Relaxed structures from a DFT study of interstitial He at the 1/2⟨111⟩ edge dislocation in Ta (Im-3m)

They can include metastable forms and reference structures, such as a clean host or a free molecule. Learned potentials proposed many of the starting structures, and made any amorphous part.

The defect in the perfect supercell (HeTa216), relaxed in PBEsol with the first 28 atoms held:
217
Lattice="22.7373 0 0 11.3687 20.8855 4.0194 0 0 8.0389" pbc="T T T"
Ta 14.211 0 0
Ta 15.158 0 2.68
Ta 12.316 13.924 2.68
Ta 15.158 13.924 2.68
Ta 14.211 2.321 4.019
Ta 14.211 11.603 4.019
Ta 11.369 16.244 4.019
Ta 19.895 16.244 4.019
Ta 13.263 0 5.359
Ta 16.106 0 5.359
Ta 13.263 13.924 5.359
Ta 16.106 13.924 5.359
Ta 24.632 18.565 5.359
Ta 27.474 18.565 5.359
Ta 15.158 2.321 6.699
Ta 15.158 11.603 6.699
Ta 9.474 16.244 6.699
Ta 18 16.244 6.699
Ta 14.211 13.924 8.039
Ta 17.053 13.924 8.039
Ta 22.737 18.565 8.039
Ta 25.58 18.565 8.039
Ta 28.422 18.565 8.039
Ta 10.421 16.244 9.379
Ta 18.948 16.244 9.379
Ta 23.685 18.565 10.719
Ta 26.527 18.565 10.719
Ta 29.369 18.565 10.719
Ta 17.051 -0.001 0
Ta 19.892 -0.002 -0.001
Ta 1.888 2.284 1.345
Ta 4.744 2.304 1.345
Ta 7.59 2.311 1.343
Ta 10.426 2.317 1.341
Ta 13.265 2.32 1.34
Ta 16.104 2.32 1.339
Ta 18.946 2.319 1.341
Ta 21.785 2.318 1.339
Ta 10.428 6.961 1.342
Ta 13.266 6.961 1.341
Ta 21.758 6.972 1.344
Ta 4.864 7.001 1.423
Ta 7.61 6.962 1.353
Ta 24.508 7.023 1.407
Ta 12.318 -0.001 2.68
Ta 17.998 -0.002 2.68
Ta 20.84 -0.001 2.68
Ta 3.803 4.615 2.694
Ta 6.643 4.63 2.684
Ta 9.48 4.634 2.684
Ta 12.319 4.64 2.681
Ta 15.157 4.641 2.68
Ta 17.999 4.639 2.679
Ta 20.839 4.638 2.682
Ta 23.68 4.633 2.686
Ta 6.644 9.284 2.679
Ta 9.482 9.287 2.682
Ta 12.319 9.283 2.68
Ta 15.156 9.282 2.679
Ta 17.994 9.285 2.679
Ta 20.824 9.294 2.681
Ta 23.659 9.31 2.687
Ta 26.527 9.299 2.666
Ta 9.475 13.925 2.679
Ta 17.999 13.925 2.68
Ta 2.841 2.314 4.022
Ta 5.688 2.315 4.027
Ta 8.53 2.317 4.023
Ta 11.371 2.32 4.021
Ta 17.051 2.32 4.019
Ta 19.892 2.32 4.019
Ta 22.734 2.32 4.016
Ta 5.705 6.967 4.035
Ta 8.543 6.962 4.027
Ta 11.373 6.961 4.024
Ta 14.211 6.961 4.019
Ta 17.051 6.961 4.019
Ta 19.888 6.963 4.02
Ta 22.721 6.97 4.019
Ta 25.574 6.971 3.992
Ta 8.53 11.605 4.018
Ta 11.371 11.605 4.019
Ta 17.05 11.605 4.019
Ta 19.889 11.609 4.019
Ta 22.734 11.612 4.018
Ta 25.579 11.611 4.013
Ta 28.426 11.611 4.019
Ta 14.211 16.241 4.019
Ta 17.053 16.242 4.019
Ta 22.738 16.246 4.019
Ta 25.58 16.248 4.019
Ta 28.422 16.244 4.02
Ta 31.265 16.245 4.02
Ta 14.211 20.864 4.02
Ta 17.058 20.875 4.023
Ta 19.9 20.881 4.021
Ta 22.74 20.883 4.02
Ta 27.481 9.311 5.335
Ta 18.946 -0.001 5.359
Ta 21.788 0 5.359
Ta 4.742 4.63 5.359
Ta 7.584 4.635 5.363
Ta 10.425 4.639 5.364
Ta 13.266 4.641 5.361
Ta 16.105 4.641 5.36
Ta 18.946 4.64 5.359
Ta 21.788 4.641 5.361
Ta 24.628 4.638 5.351
Ta 7.59 9.287 5.361
Ta 10.427 9.285 5.362
Ta 13.267 9.283 5.36
Ta 16.103 9.282 5.358
Ta 18.94 9.286 5.358
Ta 21.777 9.288 5.357
Ta 24.625 9.296 5.352
Ta 7.58 13.926 5.358
Ta 10.422 13.925 5.358
Ta 18.946 13.926 5.36
Ta 21.788 13.928 5.359
Ta 24.63 13.931 5.357
Ta 27.474 13.929 5.357
Ta 10.419 18.563 5.36
Ta 13.262 18.558 5.359
Ta 16.106 18.559 5.359
Ta 18.949 18.563 5.36
Ta 21.791 18.564 5.359
Ta 30.316 18.565 5.361
Ta 26.553 7.026 6.55
Ta 3.794 2.285 6.693
Ta 6.641 2.311 6.701
Ta 9.479 2.318 6.699
Ta 12.318 2.32 6.699
Ta 17.999 2.32 6.699
Ta 20.838 2.319 6.699
Ta 23.684 2.309 6.699
Ta 6.64 6.961 6.701
Ta 9.477 6.962 6.699
Ta 12.319 6.962 6.702
Ta 15.159 6.961 6.699
Ta 17.997 6.961 6.697
Ta 20.837 6.964 6.692
Ta 23.661 6.979 6.683
Ta 6.634 11.607 6.702
Ta 9.477 11.605 6.698
Ta 12.319 11.604 6.699
Ta 17.997 11.605 6.7
Ta 20.838 11.609 6.697
Ta 23.681 11.618 6.695
Ta 26.526 11.617 6.697
Ta 12.316 16.243 6.698
Ta 15.159 16.242 6.7
Ta 20.842 16.246 6.699
Ta 23.685 16.248 6.698
Ta 26.528 16.247 6.698
Ta 29.37 16.246 6.699
Ta 12.313 20.877 6.7
Ta 15.161 20.876 6.701
Ta 18.003 20.88 6.701
Ta 20.845 20.883 6.7
Ta 2.811 4.481 8.016
Ta 5.707 4.615 8.044
Ta 8.535 4.634 8.041
Ta 11.373 4.64 8.041
Ta 14.212 4.641 8.04
Ta 17.053 4.64 8.038
Ta 19.897 4.638 8.037
Ta 22.732 4.639 8.037
Ta 5.688 9.293 8.034
Ta 8.532 9.288 8.038
Ta 11.372 9.284 8.039
Ta 14.212 9.281 8.039
Ta 17.049 9.283 8.038
Ta 19.887 9.289 8.035
Ta 22.725 9.297 8.033
Ta 25.567 9.316 8.026
Ta 8.527 13.925 8.039
Ta 11.37 13.925 8.038
Ta 19.894 13.925 8.039
Ta 22.737 13.931 8.036
Ta 25.58 13.932 8.037
Ta 28.422 13.927 8.039
Ta 11.368 18.564 8.039
Ta 14.21 18.559 8.039
Ta 17.054 18.561 8.038
Ta 19.896 18.564 8.039
Ta 31.262 18.565 8.039
He 26.057 6.371 8.363
Ta 16.105 6.96 9.377
Ta 18.942 6.962 9.377
Ta 7.584 11.609 9.378
Ta 10.425 11.606 9.378
Ta 13.265 11.604 9.378
Ta 16.103 11.605 9.378
Ta 18.943 11.607 9.379
Ta 21.784 11.613 9.375
Ta 24.63 11.618 9.372
Ta 27.475 11.608 9.374
Ta 13.263 16.242 9.378
Ta 16.106 16.242 9.379
Ta 21.79 16.247 9.379
Ta 24.632 16.249 9.378
Ta 27.476 16.245 9.379
Ta 30.317 16.245 9.379
Ta 13.26 20.878 9.378
Ta 16.109 20.876 9.38
Ta 18.952 20.881 9.38
Ta 21.793 20.883 9.379
Ta 20.841 13.928 10.718
Ta 23.684 13.93 10.715
Ta 26.528 13.929 10.715
Ta 29.37 13.927 10.717
Ta 12.315 18.56 10.717
Ta 15.159 18.557 10.719
Ta 18.002 18.561 10.719
Ta 20.844 18.565 10.718
Ta 32.21 18.565 10.719
Ta 11.364 20.878 12.055
